First-principles data

Within HSE06 ΔSCF on r2SCAN+rVV10 geometries, an O atom (in C5H9O2; bonded to C, and to Si of the surface; accepting an H bond from O) of reacted acetylacetone (enol) (turned into C5H9O2 (with H from the slab, on Si)) on dimerized Si(100) (2×1) with a monolayer of H, one on each dimer atom (adsorbed at an areal density of 0.85/nm²) (remark: not checked against measurements; other products may be lower) is found to have an O 1s binding energy minus that of O bonded to C in gaseous acetylacetone of -0.91 eV.